r2SCAN on HSE06 geometries predicts that C on Ge's site next to a vacancy of Ge in diamond-cubic Ge in Fd-3m (at the measured lattice, charge -2, spin 1, about Cs symmetry, nucleus: Ge with 4 Ge at 2.44 to 2.48 Å, 3.55 Å from the atom with the most spin, mean of 2 alike) (remark: the isotropic part lacks core polarization) has a ⁷³Ge Fermi contact hyperfine interaction of -7.39 MHz and a b(⁷³Ge) (hyperfine tensor with A∥ = a + 2b) of -1.41 MHz. r2SCAN with HSE06 band edges predicts that Li on Ga's site in Ga7AlAs8 in F-43m (an ordered alloy, on the 24g site with 4 As neighbours at a mean 2.46 Å, in the growth that favours it most, with chemical potentials relative to the elements of -1.15 eV for Li and -0.89 eV for Ga) (remark: not checked against measurements) has a ΔE_f(q = -2) with the Fermi energy at the VBM of 2.50 eV and a ΔH_f (E_F = E_VBM + E_g/2) of 1.02 eV. transition-state theory on RPBE with r2SCAN+rVV10's prefactor predicts that an isolated Ti adatom on Cu(111) under 1.5% biaxial compressive strain (remark: not checked against measurements; only a scale, as the barrier is under 3 kT) has a surface-diffusion hop rate per path, lowest-barrier direction, 25 °C of 1.7e+12 s⁻¹, a surface-diffusion hop rate per path, lowest-barrier direction, 100 °C of 1.8e+12 s⁻¹, a surface-diffusion hop rate per path, lowest-barrier direction, 250 °C of 1.8e+12 s⁻¹ and a surface-diffusion hop rate per path, lowest-barrier direction, 400 °C of 1.9e+12 s⁻¹. transition-state theory on rev-vdW-DF2 with r2SCAN+rVV10's prefactor gives an isolated Na adatom on a 1T-SnS2 monolayer (remark: the same calculation in r2SCAN+rVV10 missed its lab check on barriers; only a scale, as the barrier is under 3 kT) a surface-diffusion hop rate per path, lowest-barrier direction, 250 °C of 2.2e+11 s⁻¹ and a surface-diffusion hop rate per path, lowest-barrier direction, 400 °C of 3.8e+11 s⁻¹. PBEsol + Kubo-Greenwood predicts that a random distribution of Nb on the Mo sublattice of cubic Mo (molybdenum) in #229 (c = 6.0/100 per lattice site, no phonons, direction-averaged) (remark: the extrapolation to zero broadening is over 20% unsure) has a residual (zero-temperature) resistivity of 1.9 micro-ohm cm and a residual resistivity per unit defect concentration of 0.32 μΩ cm per % of sites. PBE0-D3(BJ)/SMD//B3LYP-D4 with no outer waters and a literature proton hydration energy predicts that the aqueous half-reaction [Ce(C5H7O2)(H2O)6]³⁺ + H2O + e⁻ ⇌ [Ce(C5H7O2)(H2O)7]²⁺ (ligand, in any protonation state: acetylacetonate) (remark: the same calculation in ωB97M-V/SMD missed its lab check; the method's mean absolute error on like measurements is 0.38 V) has a standard reduction potential vs. SHE of 1.88 V. harmonic transition-state theory on optB88-vdW//rev-vdW-DF2 predicts that Al(C2H5)3* → Al(C2H5)2* + C2H5* on hfac-precovered (2.2 nm⁻²) Al-terminated θ-CuAl2(001) (1.83 nm² cell, hfac: hexafluoroacetylacetonate) (remark: the same calculation in rev-vdW-DF2 missed its lab check on clean surfaces' barriers; the layer rearranges into a lower form than its reference; the barrier may be too high, as the path starts above the reactants' lowest state; the surface itself rearranges; counts from the reactant's rearranged layer; the top may be too high, as its layer is in a higher form than the reactant's; the search may have missed a lower arrangement of the layer; only an estimate, as no saddle converged; may be too fast, as any rise to the separated fragments isn't counted) has a log10(k_1/s⁻¹), forward step, T = 200 °C of 6.3, a log10(k_1/s⁻¹), forward step, T = 300 °C of 7.1 and a log10(k_1/s⁻¹), forward step, T = 400 °C of 7.7. r2SCAN+rVV10//rev-vdW-DF2 predicts that TiI4 adsorbed on Al-terminated γ-TiAl(110) precovered with 8.8 CH3 per nm² (1.37 nm² of surface per periodic cell) (remark: the same calculation in rev-vdW-DF2 missed its lab check on clean surfaces; the surface itself rearranges; the energy of spin polarization is rev-vdW-DF2's; the layer rearranges into a lower form than its reference; the layer has a lower arrangement that the search missed; the search may have missed a lower arrangement of the layer; may include a further rebuilding of the surface; the layer is metastable; the slab's lower magnetic state isn't used) has an adsorption energy E_ads (negative = bound) of -0.75 eV.